When γ-BaAlF5 [P21] is calculated with r2SCAN+rVV10, the formation energy is -4.1 eV per atom.
In the lab, VFe (CuZn type, Pm-3m) shows a saturation moment per atom of 0.49 μB (0 K, ordered state). When VFe [Fd-3m] is calculated with r2SCAN, the magnetic moment is 0.2 μB per atom.